First-principles data

## ordered ZnSe0.25S0.75 [R3m]
HSE results
computed least direct gap: 2.72 eV
computed band gap with spin-orbit coupling: 2.60 eV

## cubic ZnSe
HSE results
computed least direct gap: 2.42 eV
computed band gap with spin-orbit coupling: 2.28 eV
experiment: band gap = 2.67 eV (cubic, 300 K), band gap = 2.58 eV (298 K)

## Mg2TaN3 [Cmc21]
HSE results
computed least direct gap: 4.33 eV
computed band gap with spin-orbit coupling: 4.14 eV

## Mg3Ga2Se6 [C2]
HSE results
computed least direct gap: 2.53 eV
computed band gap with spin-orbit coupling: 2.46 eV

## ZrGeO4 [I41/a]
PBE0 results
computed least direct gap: 6.74 eV
density: 6.07 g/cm³
energy above competing phases: -16 meV/atom

## Ba4Bi2O [I4mm]
HSE results
computed least direct gap: 1.07 eV
computed band gap with spin-orbit coupling: 0.49 eV

## HfTaN3 [Pnma]
HSE results
computed least direct gap: 0.53 eV

## Ca2Ga2Se2S3 [P-3m1]
r²SCAN results
computed least direct gap: 0.41 eV

## anti-Ruddlesden–Popper Ca4As2O
HSE results
computed least direct gap: 2.19 eV
computed band gap with spin-orbit coupling: 1.84 eV

## zinc-blende InP [F-43m]
HSE results
computed least direct gap: 1.42 eV
computed band gap with spin-orbit coupling: 1.39 eV
experiment: band gap = 1.3 eV (300 K), band gap = 1.35 eV (sphalerite, at Γ)

## ferroelectric LiNbO3 [R3c]
HSE results
computed least direct gap: 5.10 eV
experiment: smallest direct gap = 4.3 eV (single crystal, 298 K, direct transition)

## InAlTe3 [Cc]
HSE results
computed least direct gap: 1.86 eV
computed band gap with spin-orbit coupling: 1.43 eV